First-principles data

tetragonal MgY3Ag4 [P4/mmm, #123] | DFT (PBEsol) | average DOS within approximately ±0.4 eV of the Fermi level 0.742 states/eV per atom
cubic RhPtSi [F-43m, #216], Au_Pt center, substituted fraction x = 1/8 | optB88-vdW (remark: doubtful: it includes the strain energy of another functional's geometry) | substitution energy E_sub 0.97 eV
K2NiF4-type dicalcium silicate (100) surface, 7.1 Å thick | PBEsol+D3(BJ) | electron affinity χ 1.43 eV
rhombohedral Zn2STe [R3m, #160] | WC | calculated energy gap 0.30 eV; vs experiment: ZnS0.5Te0.5 (alloy): band gap = 2.36 eV
In4P3As [P3m1], (11-20) surface, 6.3 Å film | HISS (remark: doubtful: it includes the strain energy of another functional's geometry) | E_surf 0.70 J/m2
TiNiSi-type MnCoGe (001) surface, 3.5 Å thick | DFT (PBEsol) | net magnetization 1.48 μB/atom
Ti3Pt [Pm-3n], W substituting for Pt, 1 in 8 | HSE06 hybrid DFT | average DOS within approximately ±0.4 eV of the Fermi level 0.907 states/eV per atom
monoclinic Fe4Pd3Ni [C2/m, #12] | DFT (PBEsol) | cell volume per atom 12.7 Å^3/atom